Calculated properties

## a-In-Ga-O (cation ratio In:Ga = 1:1), O atom (of a hydroxyl; neighbours In at 2.07 Å (which has 4 O), In at 2.18 Å (5 O); H at 0.981 Å; 0.98 Å from the defect) at interstitial H (charge +1; as a hydroxyl; nearest metals In at 2.6 Å, In at 2.7 Å, Ga at 2.8 Å, In at 2.8 Å and Ga at 2.9 Å)
r²SCAN results
remark: not checked against measurements; a learned potential made the glass; without the cell's charged background, about 0.2 eV higher per unit of positive charge; with the core hole its sign may differ
initial-state ΔBE(O 1s) vs. the O mean in the defect-free film: 0.68 eV
initial-state O 1s core-level shift (CLS) from the same atom's binding energy in the pristine structure: 1.78 eV

## Ta(NMe2)5 adsorbed on bare rutile SnO2(110), coverage 0.78 per nm², intact
r2SCAN+rVV10 results
remark: partly dissociated, with a bond stretched by over 18%; the gap nearly closes, so it's sensitive to the cell and method
sum of the net atomic Bader charges over the adsorbate: 0.63 e
adsorption-induced change in vacuum level, ΔE_vac: -2.30 eV
unsigned net spin moment of the adsorbate by Hirshfeld population analysis: 0.53 μ_B

## α-Al₂O₃ [R3̄c, No. 167], V(Al)–Hᵢ complex, charge -2, C1 symmetry, local vibrational mode: the 3rd highest of 3, a bend or wag of H across its bond to O
PBEsol at r2SCAN's lattice results
ν_harm: 903 cm^-1

## a Si dangling bond (backed by two Si and one O) with B in place of the Si near the interface of Al2O3 on Si(001), 0.6 Å into the Si from interface 2, the lower (001) face of Si against Al2O3
r²SCAN results
remark: one site in one model; one charge is only metastable; a lower electronic state wasn't relaxed; the same calculation in HSE06 missed its lab check
energy of the -1/-2 charge transition level above the valence-band maximum of silicon: 1.53 eV

## c-In₂O₃, point defect Ir(In), ground-state structure at each charge state q
r²SCAN results
remark: the supercell may bias an open shell's anisotropy; not checked against measurements
lowest (most negative or least positive) strain derivative of the formation energy among defect orientations, (001) biaxial tension, charge state +2, Fermi level at the valence band maximum: 6 meV/%
largest (most positive) strain derivative of the formation energy among defect orientations, (001) biaxial tension, charge state +2, Fermi level at the valence band maximum: 44 meV/%
minimum ∂E_form/∂ε over orientations, uniaxial tension along [110] with lateral relaxation, charge state +2, Fermi level at Ev: -4 meV/%
formation energy change per unit tensile strain under [110] uniaxial stress, highest value over orientations, q = +2, EF at the valence band maximum: 28 meV/%

## α-AlF3(11-20), reaction Al(hfac)2* + F* → Al vacancy + AlF(hfac)2(g) at a top Al atom (originally bonded to 5 F), 1.39 nm² cell
rev-vdW-DF2//r2SCAN+rVV10 results
remark: not checked against measurements; a state may be metastable
desorption energy (E_des) of the etch product: 4.00 eV

## the gas-phase dissociative electron attachment e⁻ + TaO(OMe)2 → Ta(OMe)2 + O⁻
r2SCAN-D4//ωB97X-D3(BJ) results
remark: not checked against measurements; a ground state's spin is unsure
thermochemical reaction threshold ΔE(0 K): 6.45 eV

## P21/c monoclinic Hf₀.₅Zr₀.₅O₂ with 3.12% Y and 3.12% Sc cation-site substitution and 1.56% compensating O-site vacancies, unstressed, disorder represented by a single Hf₁₅Zr₁₅YScO₆₃ quasirandom cell
PBEsol results
remark: not checked against measurements
mean high-frequency relative permittivity: 5.06

## SiO₂/Si₀.₇₅Ge₀.₂₅(110) interface with the Si₀.₇₅Ge₀.₂₅ strained to Si, Si dangling bond (backed by three Si, a centre of the Pb family) near the interface, 0.7 Å into the Si0.75Ge0.25 from interface 2, total charge 0, reaction: Si• + H2 → Si-H + H
r2SCAN + transition-state theory with a kT/h prefactor results
remark: one path at one site in one model; the released atom ends up bonded, not free; the same calculation in HSE06 missed its lab check
log₁₀ of the forward reaction rate (s⁻¹) including zero-point energy at 125 °C: 2.0
log₁₀ of the forward reaction rate (s⁻¹) including zero-point energy at 400 °C: 6.7
zero-point-corrected log10 of the reverse reaction rate in s⁻¹ at 125 °C: 6.7
zero-point-corrected log10 of the reverse reaction rate in s⁻¹ at 400 °C: 9.5

## initially bare Pt(111), after adsorbing 15.0 Br per nm², 0.80 nm² cell
r2SCAN+rVV10 results
remark: a rebuilt layer, which a real surface needn't reach; r2SCAN+rVV10's magnetism here may be an artefact
Q_Bader (mean, before modification) of surface Pt that ends up bonded to 1 added Br: -0.05 e
mean atoms-in-molecules (AIM) Bader charge after the modification for surface Pt having 1 added Br in its coordination shell: 0.06 e
mean Pt–Pt back-bond length before modification, for back bonds that stay intact, surface Pt bonded to 1 of the added Br: 2.783 Å
dbb(Pt–Pt), mean over intact back bonds, after modification, surface Pt bonded to 1 added Br: 2.767 Å

## Pt_2 cluster on a 1T-SnS₂ monolayer, best structure found, including reacted configurations
HSE06+D3(BJ)//r2SCAN+rVV10 results
remark: the same calculation in r2SCAN+rVV10 missed its lab check; it reacts with the surface, and a lower structure may well be missing
energy gain per atom on clustering of isolated adatoms (positive if clustering is favorable): 0.07 eV
average binding energy per atom of the supported cluster, free-atom reference (positive = bound): 4.79 eV

## amorphous InGaZnO4 with 6.9 OH per nm², O atom (in CH4AlO; bonded to H and Al; accepting an H bond from O) of the adsorbed product of the step O-AlMe2* + H2O → O-AlMe(OH)* + CH4 (earlier: AlMe3 monomer binds at O-H and loses Me as CH4), coverage 0.86 per nm²
r2SCAN ΔSCF on r2SCAN+rVV10 geometries results
remark: its lab check passed, but had no case like this; one small patch, and a learned potential made the glass; the surface is metastable, as it has a lower form; the product may have lower forms
BE(O 1s) relative to E_vac of the surface prior to adsorption (single-line experimental calibration): 535.64 eV
O 1s CLS relative to the substrate component: 1.10 eV
O 1s CLS in the initial-state approximation, relative to the substrate peak: -0.74 eV
final-state (screening) contribution to the O 1s binding energy shift from the substrate line: 1.84 eV

## Pca2₁ HfO₂ with Lu on 6.25% and Ta on 6.25% of the cation sites, 0 GPa, Hf₂₈Lu₂Ta₂O₆₄ quasirandom supercell, single configuration, single domain, 1-axis on the long axis, 3-axis on the polarization vector as defined from cubic fluorite
LDA results
remark: not checked against measurements
piezoelectric constant e33: -1.45 C/m2
piezoelectric constant e31: -1.31 C/m2
piezoelectric constant e32: -1.34 C/m2
piezoelectric constant e15: -0.16 C/m2
piezoelectric constant e24: 0.73 C/m2

## surface step MoCl₅* + Si* ⟶ MoCl₄* + SiCl* on Mo₅Si₃(110) terminated by Si
optB88-vdW//rev-vdW-DF2 results
remark: the same calculation in rev-vdW-DF2 missed its lab check; further bonds break past the saddle
ETS − EIS, with the reactants adsorbed separately as the initial state: 1.05 eV

## amorphous SiN:H containing 20 at.% hydrogen (modeled as Si₄₄N₆₂H₂₆), reaction Si-N + NH3 → Si-NH2 + H-N of one molecule with one Si-N bond, attack at the Si of one SiN4 unit, 1.75 Å bond taken as typical, leaving N shared by 3 Si at 116° and 125° to this bond
PBE0-D3(BJ) on r2SCAN+rVV10 geometries results
remark: the glass is a bond-switching model
computed band gap Eg at Γ of the pristine host (no molecule present): 6.19 eV
computed Γ-point band gap of the supercell in the pre-reaction complex: 6.20 eV

## As + Xe system (two neutral atoms in free space), zero of energy at infinitely separated atoms, lowest electronic state obtained
scalar-relativistic MP2 results
remark: not checked against measurements
pair potential V(r) at r = 3.75 Å: 0.012 eV